Calculated properties

| compound | symmetry | system | method | remark | result |
|---|---|---|---|---|---|
| Al₂Sr₂Si₂P₅N | P1, No. 1 | - | vdW-DF3-opt1 | - | computed bandgap energy 1.25 eV |
| Ga3BP3As | Amm2 | on the lattice of Ga3BP3Sb | r²SCAN | doubtful | mean electronic dielectric constant ε_∞ 10.60; static refractive index n(0) averaged over directions 3.256 |
| TaAg₃S₃Se | R3m, No. 160 | - | PBEsol | - | static k value 5.5 |
| mercurous iodide (HgI) | Cmme, No. 67 | - | optB86b-vdW | - | softest optical mode frequency at q = 0 (negative if unstable) -63.15 cm⁻¹ |
| InTa₃ | P4/mmm, No. 123 | - | optB88-vdW | - | electronic DOS in a window of about ±0.2 eV centered on the Fermi energy 0.580 states/eV per atom; average electron speed at the Fermi level 3.553 10⁵ m/s; Voigt–Reuss–Hill shear modulus 71.39 GPa; isotropic Young's modulus in the Voigt–Reuss–Hill (VRH) scheme 185.7 GPa; single-crystal elastic constant C11 234.5 GPa; single-crystal elastic constant C12 140.7 GPa |
| SnGe₅Se₅Te | P3m1, No. 156 | under an applied pressure of 1.5 GPa | PET-OMAD-S (machine-learned potential) | - | average volume per atom 22.5 Å³ per atom |
| AlCo₂Mn | Fm3̄m, No. 225 | under biaxial strain of +2.4% in the (111) plane | HSE06 | doubtful; without LO-TO splitting | top zone-centre optical mode 292 cm⁻¹ |
| InGaAl4N3P3 | Cm | - | PBEsol | - | average volume per atom 15.7 Å³ per atom |
| Ca3Tl3Se2SCl3 | Cm | - | DSH | - | computed bandgap energy 3.89 eV |
| Mg₄TeSe₃ | Pm3̄m, No. 221 | - | r²SCAN | - | average volume per atom 22.0 Å³ per atom |
| SnTi2Se6 | C2/m | - | optB88-vdW | doubtful: it includes the strain energy of another functional's geometry | formation enthalpy -0.85 eV per atom |
| BaTeF₆ | Fm3̄m, No. 225 | - | SevenNet-0 (machine-learned potential) | without LO-TO splitting | top zone-centre optical mode 507 cm⁻¹ |
| LuY₃Ba₄O₁₀ | Cm, No. 8 | - | r²SCAN+D3(BJ)-ATM | - | average electron effective mass 0.54 m₀ |
| TaNbN2 | Amm2 | - | PBEsol | - | K_0 352 GPa |
| Ga₂Fe₂YC | P4/mmm, No. 123 | - | r²SCAN | - | average volume per atom 13.4 Å³ per atom |
| AlIr₂ZrY | I4̄m2, No. 119 | - | HSEsol | - | electronic DOS in a window of about ±0.2 eV centered on the Fermi energy 0.583 states/eV per atom |